Simulation summary

Formula; Case; Theory; Remark; ΔBE(Hf 4f7/2) vs. the substrate peak [eV]; Hf 4f7/2 core-level shift excluding final-state screening, relative to the same line of the substrate [eV]; Final-state term of ΔEB(Hf 4f7/2) relative to the substrate peak [eV]
aminated m-HfO2(001) surface with bridging NH2 and bridging OH coverages of 3.8 and 3.8 nm⁻², respectively; "surface Hf atom (bonded to 5 O and N, and to O of the adsorbate; 1.2 Å below the adsorbate-free surface's top heavy atom) beside reacted hexafluoroacetylacetone (enol) (split into C5HF6O2 (on Hf) and H (on O)), θ = 0.95 nm⁻²"; r2SCAN ΔSCF on r2SCAN+rVV10 geometries; "its lab check passed, but had no case like this; the surface is metastable, as it has a lower form; other products may be lower; less sure for a transition metal in a compound"; 0.26; 0.15; 0.11